Calculated properties

rev-vdW-DF2 gives C2 adsorbed on Ir(100) a shortest C–Ir bond length between adsorbate and surface of 1.97 angstrom and a length of the C–C bond in the adsorbed state of 1.39 angstrom.